Calculated properties

Q: What does r2SCAN give for Si-site Hf neighboring Si-site Ge (Hf_Si–Ge_Si) in beta-Si3N4 (charge state -2) (remark: such values missed their lab check)?
A: The initial-state Si 2p BE shift vs. pristine bulk (one atom, 4.0 Å from defect center) is -1.03 eV, the initial-state Si 2p BE shift vs. pristine bulk (one atom, 4.1 Å from defect center) is -1.57 eV and the initial-state Si 2p BE shift vs. pristine bulk (one atom, 4.6 Å from defect center) is -1.52 eV.